Calculated properties

DFT (r2SCAN) gives an O atom (bonded to 1 In and 2 Ga; 2.78 Å from the defect) at interstitial H (charge -1; as H on metal; nearest metals Ga at 1.7 Å, Zn at 1.9 Å, Zn at 2.6 Å, Ga at 3.1 Å and Ga at 3.3 Å) in amorphous 1:4:1 indium-gallium-zinc oxide (remark: not checked against measurements; a learned potential made the glass; usually not the lowest form at this charge; without the cell's charged background, about 0.2 eV higher per unit of positive charge; with the core hole its sign may differ) an initial-state O 1s core-level shift (CLS) from the mean O binding energy in the defect-free film of 0.49 eV and a ΔEB(O 1s, initial state) with respect to the same site in the defect-free cell of -0.11 eV.
RPBE gives Te diffusion along the Σ11 (113)[1-10] symmetric tilt grain boundary in fcc Rh (remark: the same calculation in r2SCAN missed its lab check) a Q = E_f + Em along [1-10] (E_f = 0 if no defect must form) of 2.02 eV, a Q = E_f + Em along [33-2] (E_f = 0 if no defect must form) of 2.81 eV, a minimum activation energy over directions, referenced to bulk diffusion of -0.89 eV and a difference between grain-boundary and bulk activation energies plus segregation energy (lowest-barrier direction) of -1.33 eV.
rev-vdW-DF2 with spin-orbit coupling gives a GaSe-supported HfSSe layer (S-Hf-Se bottom to top) in AbbA CaB registry (stacking listed bottom to top, anions in uppercase, layers strained to a common in-plane lattice constant) (remark: not checked against measurements) an absolute Γ-point VBM position (referenced to the vacuum above) of -5.910 eV, a proportion of the valence-band-edge state localised in layer 1 from the bottom of 2 %, a proportion of the valence-band-edge state localised in layer 2 from the bottom of 98 %, a conduction band minimum at M relative to the top vacuum level of -5.192 eV, a fraction of the CBM state localized on layer 1 from the bottom of 1 % and a fraction of the CBM state localized on layer 2 from the bottom of 99 %.
TASK on r2SCAN+rVV10 geometries predicts that the Zr/o-ZrO2/Zr stack in short circuit ((001)-oriented Pca2_1 film, (0001)-oriented metal) (8-cation-plane film, Zr (hcp) strained to match, abrupt contacts, single-domain state, P vs. cubic fluorite) (remark: not checked against measurements; the electrode is strained by up to 6.2%; an electrode reconstructed) has an electric field in the film perpendicular to the interfaces (positive in the polarisation direction) of -1.2 MV/cm.
r2SCAN on r2SCAN+rVV10 geometries gives a C atom (in a molecule with no bond to the surface; bonded to 3 H and N; C-N 1.46 Å) of intact adsorbed Sn(NMe2)4 on TMS-functionalized α-cristobalite SiO2(101) with 2.4 O-TMS and 2.4 OH per nm² (surface concentration Γ = 0.61 nm⁻²) (remark: one of several forms of this termination; at best metastable, as a reacted form is lower) an atoms-in-molecules (AIM) charge on C in the ground state of 0.37 e, a final-state Bader charge of C, including the core-hole charge of -0.77 e and a screening electrons gained by the adsorbate with the core hole (Bader count, which overstates charge transfer) of 0.06.
PW6B95-D3(BJ)//ωB97X-D3(BJ) gives the gas-phase protolysis WH(CH3O)Cp2 + CH3OH → W(CH3O)2Cp2 + H2 (remark: the same calculation in ωB97M-V missed its lab check on transition metals' reaction enthalpies) an enthalpy change from reactants to products at 298 K of -1.0 kJ mol⁻¹.
DD-RSH-CAM predicts that the F interstitial in stibnite (Sb2S3) (remark: a lower state may be missing; this method missed its lab check) has a trap level Et − Ev (1+/1-) of 0.68 eV and a trap depth Ec − Et (1+/1-) of 1.14 eV.
LAK on r2SCAN geometries gives an O atom (bonded to 2 In and 1 Ga; 3.99 Å from the defect) at interstitial H (charge +1; as a hydroxyl; nearest metals In at 2.4 Å, Ga at 2.4 Å, Ga at 2.5 Å, In at 2.6 Å and In at 3.8 Å) in amorphous ternary oxide containing indium and gallium in a mole ratio of 1 to 1 (remark: such values missed their lab check; a learned potential made the glass) an oxygen-17 quadrupolar coupling C_Q of 5.83 MHz.
RPBE//rev-vdW-DF2 gives the reaction Ir(hfac)(CO)2* → Ir(CO)2* + hfac* on Ir(211) precovered with 7.7 O per nm² (1.82 nm² cell, hfac: hexafluoroacetylacetonate) (remark: the reactant is unbound in this method, so this means little) a reaction barrier measured from the adsorbed reactant of 1.16 eV.
optB88-vdW//rev-vdW-DF2 gives the reaction Co(tmeda)(CH3)Cl* + H* → Co(tmeda)Cl* + CH4* on Co(0001) (tmeda: tetramethylethylenediamine) (remark: the same calculation in rev-vdW-DF2 missed its lab check; the barrier may be far too high, as the path may not begin at the reactant's lowest pose; only an estimate, as no saddle converged; further bonds break past the saddle) an energy barrier measured from the isolated adsorbed reactants of 1.52 eV.
HSE06-D3(BJ)//r2SCAN+rVV10 predicts that the reaction O-H* + Mn(EtCp)2 → O-Mn(EtCp)* + EtCpH (first ligand exchange) on hydroxylated α-Al2O3(0001), with 15.3 bridging OH per nm² (1.37 nm² cell) (remark: r2SCAN+rVV10 missed its lab check on barriers; crowded by its periodic images) has an energy barrier measured from the adsorbed state of 1.08 eV, an energy barrier of the reverse surface reaction, from adsorbed products of 1.14 eV and an energetic span δE, max(Ej − Ei) with state j after state i, desorption included of 1.08 eV.
transition-state theory on r2SCAN+rVV10 gives Ti/Ag(111) (single adatom, 3% biaxial tensile strain) (remark: not checked against measurements; only a scale, as the barrier is under 3 kT) a k_hop per path along the easiest direction (T = 25 °C) of 6.9e+11 s⁻¹, a k_hop per path along the easiest direction (T = 100 °C) of 8.5e+11 s⁻¹, a k_hop per path along the easiest direction (T = 250 °C) of 1.1e+12 s⁻¹ and a k_hop per path along the easiest direction (T = 400 °C) of 1.2e+12 s⁻¹.
DFT (r2SCAN) gives an In atom (bonded to 6 O; 3.97 Å from the defect) at an O vacancy (charge +2; the missing O was bonded to 4 In; nearest metals In at 2.2 Å, In at 2.4 Å, In at 2.5 Å, In at 2.8 Å and Zn at 3.3 Å) in amorphous 3:1:1 indium-gallium-zinc oxide (remark: such values missed their lab check, which had only other elements; a learned potential made the glass; includes a lasting rearrangement of the glass) a nuclear quadrupole interaction constant C_Q(¹¹⁵In) of 97 MHz and an EFG tensor asymmetry of 0.68.
hybrid DFT (HSE06) predicts that a Si dangling bond (backed by three Si, a centre of the Pb family) near the interface of Si4O5N2 on Si(001) (0.9 Å into the Si from interface 1, total charge -1, reaction: Si-H → bare Si + H in a nearby bond) (remark: one path at one site in one model; an end point may not be fully relaxed; more than one step, with one saddle converged; the path dips below its end; the products have a lower arrangement; this method missed its lab check) has a reverse activation energy of 0.38 eV.
ωB97X-D3(BJ) gives an intermediate complex in the ligand exchange MoOCl3 + Al(C2H5)3 → MoO(C2H5)Cl2 + Al(C2H5)2Cl in the gas phase (doublet, with both the old and the new bonds, off the path) a relative entropy at 298 K and 1 bar (vs. separated reactants) of -207.6 J/(mol K), a total Hirshfeld charge of the reactant 1 fragment of -0.08 e and a Nα − Nβ on the first reactant fragment of 0.96.
r2SCAN + T-matrix and Boltzmann transport gives Pt on In's site in bixbyite In2O3 (Ia-3) (S6-symmetric In site, charge +2, 1 unpaired electron, no free-carrier scattering) (remark: this method missed its lab check on dopants that give free carriers; the defect's scattering is probably a little low; leaves out scattering by the defect's spin or reorientation; sensitive to a small gap between the defect's levels) a defect concentration for a 10% reduction in lattice thermal conductivity at 300 K of 1.2e+20 cm^-3.